Q: What does r²SCAN give for Y4Ni3Pt (Pm)?
A: The platinum electric field gradient (V_zz) is 16.4 ×10²¹ V/m² and the EFG asymmetry (Pt) is 0.55.

Q: What does r²SCAN give for Nb2Cr3Ir (P63/mmc)?
A: The iridium electric field gradient (V_zz) is -12.5 ×10²¹ V/m², the EFG asymmetry (Ir) is 0.30, the magnitude of the Ir quadrupole coupling constant is 247 MHz and the Ir NQR frequency ν_NQR (highest line) is 125 MHz.

Q: What does r²SCAN give for LiBaHgF6 (P312)?
A: The mercury electric field gradient (V_zz) is 3.30 ×10²¹ V/m², the EFG asymmetry (Hg) is 0.00, the magnitude of the Hg quadrupole coupling constant is 30.9 MHz and the Hg NQR frequency ν_NQR (highest line) is 15.5 MHz.

Q: What does r²SCAN give for KHg2F7 (No. 65)?
A: The mercury electric field gradient (V_zz) is 11.2 ×10²¹ V/m² and the EFG asymmetry (Hg) is 0.43.

Q: What does r²SCAN give for HfTi2AuC (No. 123)?
A: The hafnium electric field gradient (V_zz) is -44.6 ×10²¹ V/m², the magnitude of the Hf quadrupole coupling constant is 3634 MHz and the Hf NQR frequency ν_NQR (highest line) is 779 MHz.

Task: estimate the r²SCAN result for Y8NiAg2 (Cm).
Answer: nickel electric field gradient (V_zz) -7.26 ×10²¹ V/m², EFG asymmetry (Ni) 0.53, magnitude of the Ni quadrupole coupling constant 28.4 MHz, Ni NQR frequency ν_NQR (highest line) 14.9 MHz, silver electric field gradient (V_zz) 3.58 ×10²¹ V/m² and EFG asymmetry (Ag) 0.45

Task: estimate the r²SCAN result for La3Pd3Au (C2/m).
Answer: gold electric field gradient (V_zz) 20.8 ×10²¹ V/m², EFG asymmetry (Au) 0.95, magnitude of the Au quadrupole coupling constant 275 MHz and Au NQR frequency ν_NQR (highest line) 157 MHz

Task: estimate the r²SCAN result for BaCaMg2Ni (No. 123).
Answer: magnesium electric field gradient (V_zz) -3.06 ×10²¹ V/m², EFG asymmetry (Mg) 0.15, magnitude of the Mg quadrupole coupling constant 14.7 MHz and Mg NQR frequency ν_NQR (highest line) 4.40 MHz